Task: estimate the PBEsol result for MoNi₂Al in P4/mmm.
Answer: lowest Γ-point phonon frequency excluding acoustic modes (imaginary reported as negative) 165.3 cm-1

Measurements on Fe (Im-3m) find a mean surface energy of 1.95 J/m² (in ultra high vacuum or helium).
Q: What does MEAM (force field) give for the (110) facet of alpha-Fe (9.9 Å thick film)?
A: The γ_surf is 2.35 J/m2.

Q: What does rVV10 give for a sheet of NiTe in R3m (1 layer)?
A: The energy of cleavage is 0.63 J/m2.

Q: What does r2SCAN give for the (110) facet of TiPd in P4/mmm (21.7 Å thick film)?
A: The work function Φ is 4.10 eV.

Q: What does LDA give for Ca₃Au₄Sn in R3̄m?
A: The electronic DOS in a window of about ±0.4 eV centered on the Fermi energy is 0.408 states/eV per atom.

Q: What does HSE06 give for the (101̄1) facet of La₂PtAl₆Si₄ in R3̄m (3.6 Å thick film) (remark: doubtful)?
A: The electronic DOS in a window of about ±0.2 eV centered on the Fermi energy is 0.432 states/eV per atom.

Q: What does HSE06 give for Ge-site Al in Sc₁₀Ge₃Te₃ in P31m (sublattice concentration 1/9)?
A: The substitutional energy is 1.04 eV.

Q: What does HSE06 give for the (101) facet of BaMgBiH in P4/nmm (8.4 Å thick film)?
A: The separation of the film's two opposite outermost atomic planes is 7.978 Å and the shortest nearest-neighbor distance is 2.575 Å.

Q: What does PBEsol give for a (100)-oriented film of Fe₂Pd₃Ni (~12 Å slab cut parallel to {112} of the tetragonal parent structure, with Ru occupying the outermost Fe sites)?
A: The electronic DOS in a window of about ±0.2 eV centered on the Fermi energy is 1.059 states/eV per atom, the spin polarisation near the Fermi level is -51.09 % and the largest atomic spin magnetic moment is 3.134 μ_B.

Task: estimate the HSEsol result for Ba2MgAu6Si in R-3m (remark: doubtful).
Answer: electronic DOS in a window of about ±0.2 eV centered on the Fermi energy 0.324 states/eV per atom

Q: What does HSE06 give for the (010) facet of In₃Ga₂As₃Sb₂ in Imm2 (8.7 Å thick film)?
A: The calculated min. direct gap is 0.945 eV.

Task: estimate the optB88-vdW result for the (010) facet of Fe₂P₂O₇ in C2/m (4.0 Å thick film).
Answer: magnetic moment 0.73 μ_B/atom

Task: estimate the PET-OMAD-S (machine-learned potential) result for the (110) facet of Ba₄AuAg₂ in C2/m (13.8 Å thick film).
Answer: γ_surf 0.40 J/m2

Task: estimate the HISS result for the (112̄0) facet of TiMoC in R3m (6.0 Å thick film).
Answer: work function Φ 3.35 eV

Task: estimate the BEEF-vdW result for the (010) facet of InAl₂B₂As₅ in Cm (5.6 Å thick film) (remark: doubtful: it includes the strain energy of another functional's geometry).
Answer: γ_surf 0.66 J/m2

Q: What does r2SCAN give for the (010) facet of NiGeP₃ in Cc (5.3 Å thick film)?
A: The electronic DOS in a window of about ±0.2 eV centered on the Fermi energy is 0.530 states/eV per atom.